First-principles data

| Formula | Case | Theory | Remark | Result |
|---|---|---|---|---|
| clean Mo(110) surface | reaction Mo(CO)6 → Mo(CO)5* + CO* at a full inhibitor layer of isopropanol (bound by iPrOH → C3H7O* + ½ H2; 3.9 per nm²), less one molecule per cell,, 1.54 nm² of surface per supercell | r2SCAN+rVV10 | not checked against measurements; from a constrained structure, not a true saddle; the inhibitors move aside, over an unknown barrier | transition-state energy referenced to the reactants at infinite separation -4.84 eV; ΔETS = ETS(with inhibitor) − ETS(without inhibitor), best site on each surface 0.47 eV |
| a-Si₃N₄ with an areal density of 4.3 per nm² for NH₂ and 4.3 per nm² for NH | reaction N-[C2H6ClSi]* + MoO2Cl2 → N-MoOCl2(O[C2H6ClSi])* at a full inhibitor layer of dichlorodimethylsilane (bound by SiMe2Cl2 + H* → SiC2H6Cl* + HCl; 2.6 per nm²), 1.16 nm² of surface per supercell | rev-vdW-DF2//r2SCAN+rVV10 | not checked against measurements; an unconfirmed saddle; its edge-sharing tetrahedra may be unusually reactive; one patch of a glass that a learned potential made; the slab has a lower form | transition-state energy referenced to the reactants at infinite separation 1.60 eV; activation barrier relative to the adsorbed state 2.15 eV |
| clean Cu(111) surface | reaction RuO4 → RuO4* (between the inhibitors) at a full inhibitor layer of trichloro(propyl)silane (bound by Si(nPr)Cl3 → SiC3H7Cl2* + Cl*; 2.0 per nm²), 1.48 nm² of surface per supercell | r2SCAN+rVV10 | not checked against measurements; the inhibitors move aside, over an unknown barrier; the top may be a constrained point on the way into the layer | transition-state energy referenced to the reactants at infinite separation -0.43 eV; activation barrier relative to the adsorbed state 0.25 eV |
| Si(100) 2×1 with both atoms of every dimer bearing one Cl | etch step (*Si)GeCl3 + Cl(g) → *Si• + GeCl4(g) (Cl• breaking the last Ge-Si back bond, from the Ge side; once the site has reacted with 2 Cl2; Ge in place of the reacting Si atom), periodic surface cell, 1.18 nm² in area | HSE06-D3(BJ)//r2SCAN+rVV10 with a ωB97M-V cluster correction | r2SCAN+rVV10 missed its lab check on barriers; a lower path may exist; includes the strain of a crowded layer; semilocal DFT tends to lower or remove radicals' barriers; without the halogen atom's spin-orbit coupling | energy of the TS referenced to the separated reactants 0.36 eV |